Computed values

Compound & Case & Functional & Remark & ε$_{vert}$(0→-1) − E$_{V}$(Ge) [eV] & Relaxation energy after the vertical transition from charge 0 to -1 [eV] & Mass-weighted distortion ΔQ (0/-1) [amu^½ Å] \\
\hline
H_i in the interfacial region of HfO$_{2}$ on Ge(001) & 0.2 Å into the amorphous HfO2 from interface 1, the upper (001) face of Ge against HfO2, bonded to 1 O at charge +1, bonded to 1 O at charge -1 & hybrid DFT (HSE06) & one site in one model; a metastable level; includes a wider rearrangement of the stack; the H stays a proton, with its electrons on the stack's own atoms; this method missed its lab check & 0.62 & 0.22 & 4.5 \\